SrCa₂NSb (space group P4/mmm); DFT-PBEsol; density 4.206 g/cm³; mean distance to the nearest neighbour 2.649 Å; lattice constant a 4.845 Å; lattice constant c 5.105 Å; mean distance from Ca to its 2 nearest neighbours 2.423 Å; mean distance from Sr to its 2 nearest neighbours 2.553 Å
HfNbGe2 (space group P4/mmm); DFT (r2SCAN); elastic constant C13 45.16 GPa; elastic constant C33 317.9 GPa; elastic constant C44 34.25 GPa; Drude plasma energy (mean over directions) 4.361 eV; Drude plasma energy (in the basal plane) 4.118 eV; Drude plasma energy (along c) 4.811 eV
NaN3 (space group R-3m), +3% uniaxial strain along [0001], other dimensions held; DFT-PBEsol; mean electron mass 1.48 electron masses
NaTl-type lithium aluminide, -1.5% uniaxial strain parallel to [111]; DFT-PBEsol; volume 15.6 Å³ per atom